First-principles data

The (11-20) surface of KRuTeO6 (P312) (5.2 Å film) was studied in DFT-r2SCAN (remark: not the ground state), where its ionisation energy equals 5.4 eV.

A freestanding sheet of At<sub>3</sub>Sb (R-3, no. 148) (3 layers thick) was studied in optB88-vdW, where its ionisation energy equals 5.9 eV.

Within vdW-DF2, a freestanding sheet of Bi<sub>2</sub>CaS<sub>4</sub> (R-3m, no. 166) (2 layers thick) is found to have an ionisation energy of 6.7 eV.

The (100) surface of Ba2CdAsBi (Cmc21) (7.1 Å film) was studied in DFT-PBEsol, where its ionisation energy equals 3.5 eV.

Within DFT-PBEsol, a (100)-oriented F<sub>6</sub>FeY surface (C2/m, no. 12) (film thickness 10.5 Å) is found to have an ionisation energy of 8.1 eV.

a (010)-oriented AuClTe<sub>2</sub> surface (Cm, no. 8) (film thickness 8.0 Å) was studied in vdW-DF2, where its ionisation energy equals 5.9 eV.

a (010)-oriented BiScSe<sub>3</sub> surface (P2<sub>1</sub>/m, no. 11) (film thickness 7.9 Å) was studied in DFT (LDA), where its ionisation energy equals 5.7 eV.

A freestanding sheet of zinc indium sulfide (ZnIn<sub>2</sub>S<sub>4</sub>) was studied in DFT-r2SCAN (remark: doubtful), where its ionisation energy equals 4.2 eV.